{"formula": "initially clean Si(100)-p(2×2) with buckled dimers after adsorption of 10.2 N atoms per nm²", "case": "reaction NH3(g) → N(surface) + 3/2 H2(g), 1.18 nm² slab cell", "xc": "HSE06//r²SCAN+rVV10", "remark": "r2SCAN+rVV10 missed its lab check on metals; a rebuilt layer, which a real surface needn't reach", "mean reaction energy (from zero up to this coverage) [eV]": -0.26}